A neutral interstitial H atom (H_i) in Ti4NbMo3C4 in R3m (24-atom cell) was studied in OFR2, where its electronic density of states near the Fermi level (within about 0.4 eV) equals 0.745 states/eV per atom.

The (110) surface of Mn2NiAl3 in P4/mmm (7.8 Å film) was studied in MGGAC, where its magnetic moment equals 1.14 μB/atom.

Within MS2, Sr2SiGeF2 in Cm (remark: doubtful: it includes the strain energy of another functional's geometry) is found to have a mixing energy relative to SrGeF and SrSiF in the R-3m structure of 11.04 meV/atom.

The (100) surface of Sn2Ge3C in Imm2 (3.9 Å film) was studied in HISS, where its calculated band gap equals 1.18 eV.

In6P2As3Sb in P2/m was studied in HSE12, where its electronic density of states near the Fermi level (within about 0.4 eV) equals 0.361 states/eV per atom.

Within PET-OMat-S (machine-learned potential), Mg4PdZn2 in R-3m is found to have a cell volume per atom of 19.0 Å³/atom.

A Ni-for-Co substitution (Ni_Co) in Pt2Co2SiGe in P4mm (25% Ni) was studied in GGA-PBEsol (remark: doubtful), where its total magnetic moment per cell equals 0.000 Bohr magnetons and its max. atomic spin moment ms equals 0.000 Bohr magnetons.

Within GGA-PBEsol, a film with its surfaces parallel to the (010) planes of Cs4PtO4 (about 13 Å thick (on the ordered crystal's own axes), with Se for the outermost O) is found to have an E_vac − E_CBM of 3.76 eV.

Ca2NiCu in R3m was studied in MACE-MPA-0 (machine-learned potential), where its cell volume per atom equals 26.4 Å³/atom.

Within r²SCAN, Li2Cd2Ti in P4/m is found to have a magnetic moment of 0.38 μB/atom.

Within HSE03, Sc3Hf4Zr4 in Immm is found to have a calculated band gap of 0.00 eV.

A neutral missing Hf atom (v_Hf) (6-fold site) in ScHf5Si4 in P4/m (40-atom cell) was studied in HSE06, where its electronic density of states near the Fermi level (within about 0.4 eV) equals 0.534 states/eV per atom.

Cl substituting for C in Zr3CN2 in P-6m2 (1 in 6) was studied in r²SCAN, where its electronic density of states near the Fermi level (within about 0.4 eV) equals 0.255 states/eV per atom.

Ga substituting for Si in HfRh4Zn2Si in P4/mmm (1 in 4) was studied in HSE06, where its electronic density of states near the Fermi level (within about 0.4 eV) equals 0.167 states/eV per atom.

Within HISS, an isolated sheet of uranyl fluoride in R-3m (3 layers) is found to have a calculated band gap of 6.44 eV.

A neutral Al vacancy in Sc2Cu3Al in P63/mmc (36-atom cell, from the pure elements) was studied in r²SCAN, where its energy of formation equals 2.84 eV.

The (110) surface of MgLa2Al in Fm-3m (10.8 Å film) was studied in r²SCAN+SOC, where its calculated band gap equals 0.00 eV.

The (100) surface of K2LaReN4 in I-4 (15.2 Å film) was studied in LDA (remark: doubtful: it includes the strain energy of another functional's geometry), where its surface energy per unit area equals 0.23 J/m^2.

Within r²SCAN+rVV10, CoPd2 in I4/mmm is found to have a magnetic moment of 0.91 μB/atom.

Within r²SCAN, a Ge-for-Al substitution (Ge_Al) in RbAlC2O6 in R-3 (1 in 4) is found to have a total magnetic moment per cell of 1 Bohr magnetons and a max. atomic spin moment ms of 0.288 Bohr magnetons.

Within SOGGA, UCu5 in F-43m is found to have an electronic density of states near the Fermi level (within about 0.4 eV) of 2.478 states/eV per atom.

AlIn5P2As3Sb in Pm was studied in CAM-B3LYP, where its calculated band gap equals 2.71 eV.

MgScPdNi in F-43m was studied in OFR2, where its electronic density of states near the Fermi level (within about 0.4 eV) equals 0.611 states/eV per atom.

tricopper antimonide in Pm-3m was studied in GGA-PBEsol, where its cell volume per atom equals 14.2 Å³/atom.

An In-for-Hg substitution (In_Hg) (site 3 of 3) in BeHg3S4 in P1 (1 in 12) was studied in TASK, where its calculated largest eigenvalue gap in the neighborhood of the Fermi level equals 1.201 eV and its calculated energy separation between the highest filled and lowest empty states equals 0.000 eV.

A Te-for-Sb substitution (Te_Sb) in famatinite (Cu3SbS4) (1 in 4) was studied in r²SCAN, where its a-axis lattice constant equals 5.386 angstrom, its lattice parameter c equals 10.75 angstrom, its average nearest-neighbor distance at the 4-coordinate dopant site equals 2.556 angstrom and its relative change in volume per atom equals 0.676 %.

ZrV3Mo2N6 in P3m1 was studied in vdW-DF-C09 (remark: doubtful: it includes the strain energy of another functional's geometry), where its formation enthalpy equals -1.33 eV per atom.

Within r²SCAN, PtCuO2 in R-3m is found to have a cell volume per atom of 11.0 Å³/atom.

Within r²SCAN, a Se-for-Cl substitution (Se_Cl) in CsClF6 in R-3m (1 in 4) is found to have an a-axis lattice constant of 5.685 angstrom, a lattice parameter c of 15.15 angstrom, an average nearest-neighbor distance at the 6-coordinate dopant site of 1.832 angstrom and a relative change in volume per atom of 0.684 %.

Ba4MgCuGe4O14 in P-4 was studied in MACE-MPA-0 (machine-learned potential), where its formation enthalpy equals -2.33 eV per atom.

Within WC, SrBi2S4 in Cmcm is found to have a calculated largest eigenvalue gap in the neighborhood of the Fermi level of 0.939 eV and a calculated energy separation between the highest filled and lowest empty states of 0.939 eV.

Within HISS, Sr2Ir3AgGa4 in P-4m2 is found to have an electronic density of states near the Fermi level (within about 0.4 eV) of 0.361 states/eV per atom.